DFT results

Compound & Space group & Functional & Remark & Formation energy referenced to the Pmmm phases of Ca$_{2}$Pb$_{4}$Te$_{3}$Se$_{3}$ and Ca$_{2}$Pb$_{4}$Se$_{3}$S$_{3}$ [meV per atom] \\
\hline
Ca2Pb4Te2Se3S & Pmmm & DFT (LDA) & doubtful: it includes the strain energy of another functional's geometry & 3.595 \\